HSE06 hybrid DFT run on LaYSc2O6 [Pmn21, orthorhombic], neutral V_O (site 4 of 4), supercell size: 40 atoms finished: mean outward displacement of first-shell atoms from the defect site = 0.042 angstrom, largest displacement magnitude among host-lattice atoms = 0.068 angstrom
r2SCAN meta-GGA run on Ba2AgIn3Sn4 [P-4m2, tetragonal], neutral Ag_In (5-fold site), supercell size: 30 atoms finished: mean outward displacement of first-shell atoms from the defect site = -0.121 angstrom, largest displacement magnitude among host-lattice atoms = 0.154 angstrom